DFT results

Calculations on Y<sub>2</sub>Ni<sub>2</sub>Al in Immm, No. 71 with DFT (PBEsol) yield a volume of 18.2 Å³/atom.
With r2SCAN meta-GGA, we obtain for Mg<sub>3</sub>Sc<sub>4</sub>Al in P4/mmm, No. 123 a lattice constant a of 3.522 Å, a lattice constant c of 14.29 Å, a density of 2.619 g/cm³ and a mean distance to the nearest neighbour of 3.048 Å.
Calculations on SrAg<sub>2</sub>SeTe in P3m1, No. 156 (-1.5% biaxial strain in the (10-10) plane) with DFT (PBEsol) yield an energy relative to the unstrained cell of 2.739 meV/atom and a mean in-plane stress, positive in tension of -1.126 GPa.
With r2SCAN meta-GGA, we obtain for AlAuB<sub>4</sub> in P6/mmm, No. 191 a lattice constant a of 3.030 Å, a lattice constant c of 7.197 Å, a density of 7.751 g/cm³, a mean distance to the nearest neighbour of 2.006 Å, a shortest distance from Al to its first shell of neighbours of 2.317 Å and a longest distance from Al to its first shell of neighbours of 2.317 Å.
Calculations on CeCoSb<sub>2</sub> in P4/nmm, No. 129 with optB86b-vdW+SOC yield a net moment of 0.21 μB/atom.
With rMS-RPBEl, we obtain for Sn<sub>5</sub>Pb<sub>2</sub>Si<sub>3</sub> in Imm2, No. 44 a calculated band gap of 0.00 eV.
Calculations on CrPt<sub>3</sub> in P6<sub>3</sub>/mmc, No. 194 (on the lattice of CrCo3) with PBEsol+DMFT yield a largest lasting moment of a d shell in the paramagnet of 0.483 μB, a largest instantaneous moment of a d shell of 1.966 μB and a mass enhancement of the quasiparticles of 1.216.
Calculations on Sc<sub>6</sub>Mn<sub>3</sub>AlGa<sub>2</sub>C<sub>3</sub> in C2/m, No. 12 (-1.6% uniaxial strain along [100]) with r2SCAN meta-GGA yield a volume of 15.1 Å³/atom.
With HSE06+D3(BJ), we obtain for C<sub>10</sub>H<sub>10</sub>Br<sub>2</sub>N<sub>2</sub> in P-1, No. 2 (at 1 GPa) a mean electron mass of 1.82 m_e.
Calculations on BTe<sub>3</sub>O<sub>3</sub>F<sub>15</sub> in P6<sub>3</sub>/m, No. 176 (-1.5% biaxial strain in the (0001) plane) with HSE06+D3 yield a mean electron mass of 1.08 m_e.
With HSE06 hybrid DFT, we obtain for Al<sub>7</sub>P<sub>2</sub>AsSb<sub>4</sub> in R3m, No. 160 a calculated smallest direct gap of 1.007 eV.
With DFT (PBEsol), we obtain for In<sub>3</sub>Al<sub>2</sub>As<sub>2</sub>Sb<sub>3</sub> in Cm, No. 8 (+2% biaxial strain in the (001) plane, other dimensions held) an energy relative to the unstrained cell of 8.407 meV/atom and a mean in-plane stress, positive in tension of 2.183 GPa.
With r2SCAN meta-GGA, we obtain for InGa<sub>4</sub>P<sub>2</sub>As<sub>3</sub> in Imm2, No. 44 (on the lattice of InGa4P2Sb3) a mean distance to the nearest neighbour of 2.530 Å and a mean distance from the As site to its 4 nearest neighbours of 2.615 Å.
With DFT (PBEsol), we obtain for RhPtAgAl in F-43m, No. 216 a density of states within about 0.2 eV of the Fermi level of 0.645 states/eV per atom and a mean Fermi velocity of 4.096 10⁵ m/s.
Calculations on N-Nb<sub>2</sub>O<sub>5</sub> (+3% biaxial strain in the (100) plane, other dimensions held) with r2SCAN meta-GGA yield an energy relative to the unstrained cell of 28.65 meV/atom and a mean in-plane stress, positive in tension of 9.980 GPa.
Calculations on C<sub>3</sub>H<sub>5</sub>Br<sub>5</sub>NNb in Pna2<sub>1</sub>, No. 33 (on the lattice of C3H5Cl5NNb) with rVV10 yield a lowest optical phonon at the zone centre (negative if imaginary) of 19.31 cm⁻¹.
With r2SCAN meta-GGA, we obtain for Al<sub>4</sub>GeO<sub>4</sub> in Cmc2<sub>1</sub>, No. 36 a mean electron mass of 0.32 m_e.
With rev-vdW-DF2, we obtain for HfVSe<sub>2</sub>Te<sub>2</sub> in P3m1, No. 156 (at 1.5 GPa) a net moment of 0.19 μB/atom.
With rSCAN, we obtain for Ba<sub>3</sub>SrGe<sub>2</sub>O<sub>6</sub> in P-3m1, No. 164 (-1% biaxial strain in the (10-10) plane) a calculated band gap of 2.59 eV.
Calculations on La<sub>4</sub>GeSi<sub>3</sub> in Pmm2, No. 25 (+1.5% biaxial strain in the (001) plane, other dimensions held) with HISS yield a density of states within about 0.2 eV of the Fermi level of 0.645 states/eV per atom, an energy relative to the unstrained cell of 6.756 meV/atom and a mean in-plane stress, positive in tension of 2.721 GPa.
Calculations on Ba<sub>2</sub>HfZrF<sub>12</sub> in C222, No. 21 (+1.5% biaxial strain in the (100) plane, other dimensions held) with DFT (PBEsol) yield a mean in-plane stress, positive in tension of 2.797 GPa.
With DFT (PBEsol), we obtain for Co<sub>2</sub>Cu<sub>5</sub>Al in R-3m, No. 166 (-0.75% uniaxial strain along [0001]) a volume of 11.5 Å³/atom.
With r²SCAN+D3(BJ), we obtain for C7H11NO5 in P-1 a lattice constant a of 6.606 Å, a lattice constant b of 7.003 Å, a lattice constant c of 9.715 Å, a density of 1.527 g/cm³, a mean distance to the nearest neighbour of 1.093 Å and a shortest distance from C to its first shell of neighbours of 1.079 Å.
With DFT-LDA, we obtain for YScCTe in P6<sub>3</sub>mc, No. 186 an energy of formation of -0.94 eV/atom.
Calculations on Hf<sub>2</sub>CAs in P6<sub>3</sub>/mmc, No. 194 (+1% biaxial strain in the (0001) plane) with HISS yield a calculated band gap of 0.00 eV.
With HSE12s, we obtain for MgCdHg<sub>2</sub>Se<sub>4</sub> in I-42m, No. 121 (+3% biaxial strain in the (110) plane) a calculated band gap of 0.95 eV.
With GFN1-xTB (tight binding), we obtain for In<sub>2</sub>Ga<sub>3</sub>Al<sub>2</sub>P<sub>7</sub> in R3m, No. 160 (+1.5% uniaxial strain along [1-100]) an energy relative to the unstrained cell of 1.466 meV/atom and a uniaxial stress, positive in tension of 1.373 GPa.
With HSE06 hybrid DFT, we obtain for SnZn7S7Se in P3m1 an onset of strong absorption (10 per μm) of 3.168 eV, a reflectance at 589 nm of 19.86 %, a refractive index at 589 nm of 2.607, an extinction coefficient at 589 nm of 0.048, a refractive index at 193 nm of 2.886 and an extinction coefficient at 193 nm of 1.436.
Calculations on Fe<sub>6</sub>Si in R-3m, No. 166 (no spin) with r2SCAN meta-GGA yield a density of states within about 0.2 eV of the Fermi level of 2.446 states/eV per atom and an energy relative to the ferromagnetic start of 914.2 meV per Fe atom.
With HSE06 hybrid DFT, we obtain for NaHgSe in C2/m (+2% uniaxial strain along [001]) (remark: doubtful) a mean electron mass of 0.35 m_e.
With r²SCAN+rVV10, we obtain for WMo2Te6 in C2/m (+2.4% biaxial strain in the (001) plane, other dimensions held) a mean distance to the nearest neighbour of 2.687 Å, a shortest distance from Mo to its first shell of neighbours of 2.593 Å and a longest distance from Mo to its first shell of neighbours of 3.149 Å.
Calculations on Cs4BiAsO5 in Cm with DFT (PBEsol) yield an energy of formation of -1.50 eV/atom.